First-principles data

We ran DD-PBE0 on HSE06 geometries on the nitrogen–zinc complex (N_O–Zn_In) in bixbyite In₂O₃ (charge +2, spin 1, on the In site with 6 O at a mean 2.19 Å, about C1 symmetry, nucleus: In with 5 O at 2.10 to 2.17 Å, 3.35 Å from the atom with the most spin) and found that its quadrupole coupling eQVzz/h of ¹¹⁵In is 224 MHz and its net spin on the atom (in its Voronoi cell) is 0.008 electrons.